Calculated properties

Calculations on a (010)-oriented film of CrRh2 (~14 Å thick ({10-10} of the parent hexagonal lattice), outermost Rh replaced by Ir) with PBEsol yield a work function of 5.57 eV.